Calculated properties

We ran r²SCAN+U, scaled to measurement on rhombohedral Al1 In1 O3 (R3m) and found that its r2SCAN+U photon energy of the ²E_g → ⁴A_2g line of tetravalent manganese is 1.95 eV.